We ran TASK on Rb$_2$PdCl$_3$Br (Amm2, No. 38) (remark: doubtful) and found that its average electron effective mass is 1.75 m_e.

We ran DFT (PBEsol) on Mo4GeSn3 (P-6m2) and found that its N(E) within ~0.2 eV of E$_F$ is 0.727 states/eV per atom, its Voigt–Reuss–Hill shear modulus is 77.99 GPa, its Young's modulus (Voigt–Reuss–Hill average) is 202.0 GPa, its ν$_{VRH}$ is 0.295, its speed of sound (longitudinal, polycrystalline) is 5.295 km/s and its polycrystalline transverse sound velocity is 2.856 km/s.